crystal, space group, case, method, remark, result
ZrGe, Pnma, -, N12, "doubtful: the average over energy may be far from the value at the Fermi level itself, and can even change the other way", density of states N(E) averaged over approximately EF ± 0.4 eV 0.327 states/eV per atom
Pt₅AgSi, "P4/mmm, tetragonal", "Ga substitutional on Si, 1 in 4", optB88-vdW, -, density of states N(E) averaged over approximately EF ± 0.4 eV 0.753 states/eV per atom
Ti6Ir7Al16, Fm-3m, "Ni substituting for Al (13-fold site), 1 in 16", AM05, -, density of states N(E) averaged over approximately EF ± 0.4 eV 0.619 states/eV per atom
Ru2Rh3Co5, P3m1, "Ni substituting for Ru (site 2 of 2), 16.7% Ni", DFT-PBEsol, -, density of states N(E) averaged over approximately EF ± 0.4 eV 1.208 states/eV per atom; spin polarization around the Fermi energy -9.10 %; total magnetization of the cell 26.38 Bohr magnetons; largest local magnetic moment (spin contribution) 1.774 Bohr magnetons
RuPdGaAl, "Pmmm, orthorhombic", "neutral Ru antisite on the Al site, 32-atom cell", DFT-r2SCAN, -, density of states N(E) averaged over approximately EF ± 0.4 eV 0.403 states/eV per atom
LaAg2SnGe, I4mm, -, MS1, -, density of states N(E) averaged over approximately EF ± 0.4 eV 0.265 states/eV per atom
ScGaAl, "P6̄m2, hexagonal", "Zn substitutional on Ga, 1 in 12", HISS, -, density of states N(E) averaged over approximately EF ± 0.4 eV 0.272 states/eV per atom
Ca2LaYGa4Si4, C2/m, -, DFT (LDA), -, density of states N(E) averaged over approximately EF ± 0.4 eV 0.353 states/eV per atom
BaAg₂AlSe₄, "I222, orthorhombic", "neutral Ag antisite on the Al site, 32-atom cell", DFT-HSE06, -, density of states N(E) averaged over approximately EF ± 0.4 eV 0.325 states/eV per atom
Y₂RhPt₅, "Pbam, orthorhombic", "neutral Pt antisite on the Rh site, 32-atom cell", HSE03, -, density of states N(E) averaged over approximately EF ± 0.4 eV 0.644 states/eV per atom
CaCu2Sb2O4Se2, C2/m, -, DFT-r2SCAN, -, density of states N(E) averaged over approximately EF ± 0.4 eV 0.343 states/eV per atom
PtRh₂S₄, "I4₁/amd, tetragonal", -, DFT-r2SCAN, -, density of states N(E) averaged over approximately EF ± 0.4 eV 0.514 states/eV per atom
TaPt6Al, P4/mmm, -, DFT-r2SCAN, -, density of states N(E) averaged over approximately EF ± 0.4 eV 0.272 states/eV per atom
PdFe₂Cu₂Ni₂, "P1̄, triclinic", -, DFT (LDA), -, density of states N(E) averaged over approximately EF ± 0.4 eV 0.859 states/eV per atom; spin polarization around the Fermi energy -52.19 %; largest local magnetic moment (spin contribution) 2.644 Bohr magnetons
CaPt3B, P-31m, "neutral B interstitial, 30-atom cell", r²SCAN+SOC, -, density of states N(E) averaged over approximately EF ± 0.4 eV 0.317 states/eV per atom
Rh₃NiAl₄, "P4/mmm, tetragonal", -, DFT-HSE06, -, density of states N(E) averaged over approximately EF ± 0.4 eV 0.237 states/eV per atom
SrMgAu₂Ge₂, "C2/m, monoclinic", "Cu substitutional on Au, 1 in 8", DFT-PBEsol, -, density of states N(E) averaged over approximately EF ± 0.4 eV 0.381 states/eV per atom
PtAu₅Zn₂, "R3̄m, rhombohedral", far pair, DFT-PBEsol, -, density of states N(E) averaged over approximately EF ± 0.4 eV 0.349 states/eV per atom
TiMo₂TaSi₄, "Pmm2, orthorhombic", "neutral vacancy on the Si sublattice (next to 4 Mo, 6 Si, 1 Ta and 1 Ti), 32-atom cell", DFT-HSE06, -, density of states N(E) averaged over approximately EF ± 0.4 eV 0.387 states/eV per atom
BaRhZn₂, "R3m, rhombohedral", "Co substitutional on Rh, 1 in 8", DFT-r2SCAN, -, density of states N(E) averaged over approximately EF ± 0.4 eV 0.524 states/eV per atom
V₂Pd₅, "C2/c, monoclinic", -, DFT-HSE06, -, density of states N(E) averaged over approximately EF ± 0.4 eV 0.459 states/eV per atom; spin polarization around the Fermi energy 23.11 %; largest local magnetic moment (spin contribution) 2.092 Bohr magnetons
Fe₄Co₄Ni₅, "I4/m, tetragonal", -, DFT-r2SCAN, -, density of states N(E) averaged over approximately EF ± 0.4 eV 0.650 states/eV per atom; spin polarization around the Fermi energy -60.06 %; largest local magnetic moment (spin contribution) 3.058 Bohr magnetons
Ba₃TaSn₂O₉, "P2/m, monoclinic", "neutral vacancy on the Ba sublattice (site 1 of 2), 30-atom cell", optB88-vdW, -, density of states N(E) averaged over approximately EF ± 0.4 eV 0.006 states/eV per atom
Nb₃Ru₄Cu, "I4/mmm, tetragonal", -, DFT-r2SCAN, -, density of states N(E) averaged over approximately EF ± 0.4 eV 0.443 states/eV per atom